Simulation summary

compound, space group, system, functional, remark, result
cubic trihafnium tetranitride, -, "neutral N-site vacancy, N-rich case, periodic cell with 28 atoms", LDA, doubtful: it includes the strain energy of another functional's geometry, defect formation enthalpy ΔHf 3.90 eV
ZnMnHg₄Mg₂Te₈, I-42m, -, PBEsol, -, net magnetic moment μ 0.31 μB per atom